DFT results

[B2GP-PLYP-D3(BJ)//ωB97X-D3(BJ)] gas-phase dissociative electron attachment e⁻ + PhOMe → OPh + CH3⁻, parent molecule: anisole (remark: not checked against measurements; spin-contaminated): thermochemical reaction threshold ΔE(0 K) = 2.87 eV
[CCSD(T)//ωB97X-D3(BJ)] the gas-phase dissociative ionization e⁻ + BF3(NH3) → BF3 + NH3⁺ + 2 e⁻ (remark: not checked against measurements): thermochemical reaction threshold ΔE(0 K) = 10.96 eV
[B2GP-PLYP-D3(BJ)//ωB97X-D3(BJ)] Mo(CO)⁺ + C₂H₄ + 2e⁻ channel in electron ionization of gas-phase Mo(C₂H₄)(CO) (remark: not checked against measurements; a ground state's spin is unsure): thermochemical reaction threshold ΔE(0 K) = 7.90 eV
[r²SCAN-D4//ωB97X-D3(BJ)] gas-phase electron–PtBr₂(CO)₂ collision process yielding the PtBr(CO)₂⁺ fragment ion, a neutral Br atom and 2 free electrons (remark: not checked against measurements): thermochemical reaction threshold ΔE(0 K) = 11.30 eV
[CCSD(T)//ωB97X-D3(BJ)] the gas-phase dissociative ionization e⁻ + MoSCl4 → MoCl4⁺ + S + 2 e⁻ (remark: not checked against measurements; some of this molecule's thresholds have a large triples correction): thermochemical reaction threshold ΔE(0 K) = 11.73 eV
[B2GP-PLYP-D3(BJ)//ωB97X-D3(BJ)] electron-induced loss of a singly charged bromine cation from gas-phase FeBr₂(CO)₂ leaving neutral FeBr(CO)₂ and 2 free electrons (remark: not checked against measurements; a ground state's spin is unsure; spin-contaminated): thermochemical reaction threshold ΔE(0 K) = 14.42 eV
[r²SCAN-D4//ωB97X-D3(BJ)] the gas-phase dissociative electron attachment e⁻ + Al(O2CH)3 → Al(O2CH)2⁻ (rearranged) + O2CH (remark: not checked against measurements): thermochemical reaction threshold ΔE(0 K) = 4.35 eV
[r²SCAN-D4//ωB97X-D3(BJ)] gas-phase ion-pair formation e⁻ + Te(iPr)Cl → TeCl⁻ + iPr⁺ + e⁻ (remark: not checked against measurements): thermochemical reaction threshold ΔE(0 K) = 7.06 eV
[r²SCAN-D4//ωB97X-D3(BJ)] gas-phase dissociative ionization e⁻ + IrCp(C2Me2) → Ir(C2Me2)⁺ + Cp + 2 e⁻, C2Me2: 2-butyne (remark: not checked against measurements; a ground state's spin is unsure): thermochemical reaction threshold ΔE(0 K) = 11.58 eV
[PBE0-D3(BJ)//ωB97X-D3(BJ)] gas-phase dissociative electron attachment e⁻ + PCl2(NHMe) → PCl(NHMe)⁻ + Cl (remark: not checked against measurements): thermochemical reaction threshold ΔE(0 K) = 2.37 eV
[r²SCAN-D4//ωB97X-D3(BJ)] gas-phase ion-pair formation e⁻ + InCl2(NMe3) → InCl(NMe3)⁺ + Cl⁻ + e⁻ (remark: not checked against measurements): thermochemical reaction threshold ΔE(0 K) = 6.63 eV
[ωB97M-V//ωB97X-D3(BJ)] the gas-phase dissociative ionization e⁻ + FeCl2(CO) → FeCl(CO)⁺ + Cl + 2 e⁻ (remark: not checked against measurements): thermochemical reaction threshold ΔE(0 K) = 11.75 eV
[ωB97M-V//ωB97X-D3(BJ)] gas-phase negative ion formation via e⁻ + WF₅(NH₂) → WF₄(NH₂)⁻ + F (remark: not checked against measurements): thermochemical reaction threshold ΔE(0 K) = 2.70 eV
[CCSD(T)//ωB97X-D3(BJ)] gas-phase dissociative electron attachment e⁻ + IrMe(CO) → Ir(CO) + CH3⁻ (remark: not checked against measurements): thermochemical reaction threshold ΔE(0 K) = 2.34 eV
[PBE0-D3(BJ)//ωB97X-D3(BJ)] gas-phase dissociative electron attachment e⁻ + Zr(NEtMe)2 → Zr(NEtMe) + NEtMe⁻ (remark: not checked against measurements; a ground state's spin is unsure): thermochemical reaction threshold ΔE(0 K) = 3.39 eV
[r²SCAN-D4//ωB97X-D3(BJ)] the gas-phase dissociative ionization e⁻ + RuCl(CO) → RuCl⁺ + CO + 2 e⁻ (remark: not checked against measurements; a ground state's spin is unsure): thermochemical reaction threshold ΔE(0 K) = 10.33 eV
[r²SCAN-D4//ωB97X-D3(BJ)] reaction ZnO(g) + e⁻ → Zn⁺(g) + O⁻(g) + e⁻ (remark: not checked against measurements; the neutral has a lower form): thermochemical reaction threshold ΔE(0 K) = 9.40 eV
[ωB97M-V//ωB97X-D3(BJ)] the gas-phase dissociative ionization e⁻ + mmp → CH3OCH2C(CH3)2⁺ + O + 2 e⁻, parent molecule: 1-methoxy-2-methyl-2-propoxyl radical (remark: not checked against measurements): thermochemical reaction threshold ΔE(0 K) = 10.54 eV
[B2GP-PLYP-D3(BJ)//ωB97X-D3(BJ)] gas-phase dissociative electron attachment e⁻ + phenol → OPh⁻ + H (remark: not checked against measurements): thermochemical reaction threshold ΔE(0 K) = 1.37 eV
[r²SCAN-D4//ωB97X-D3(BJ)] gas-phase dissociative ionization e⁻ + PCl2(NEt2) → PCl2 + NEt2⁺ (rearranged) + 2 e⁻ (remark: not checked against measurements): thermochemical reaction threshold ΔE(0 K) = 8.02 eV
[B2GP-PLYP-D3(BJ)//ωB97X-D3(BJ)] gas-phase ion-pair formation e⁻ + Si(iBu)Cl2 → SiCl2⁻ + iBu⁺ (rearranged) + e⁻ (remark: not checked against measurements): thermochemical reaction threshold ΔE(0 K) = 7.27 eV
[CCSD(T)//ωB97X-D3(BJ)] gas-phase dissociative electron attachment e⁻ + Cu(CNMe) → Cu⁻ + CNMe, CNMe: methyl isocyanide (remark: not checked against measurements): thermochemical reaction threshold ΔE(0 K) = -0.39 eV
[PBE0-D3(BJ)//ωB97X-D3(BJ)] gas-phase DEA reaction MnOF₂ + e⁻ → MnF₂ + O⁻ (remark: not checked against measurements; the double hybrid and the other functionals disagree): thermochemical reaction threshold ΔE(0 K) = 1.17 eV
[B2GP-PLYP-D3(BJ)//ωB97X-D3(BJ)] the gas-phase dissociative ionization e⁻ + SnF2Br2 → SnF2Br⁺ + Br + 2 e⁻ (remark: not checked against measurements): thermochemical reaction threshold ΔE(0 K) = 12.29 eV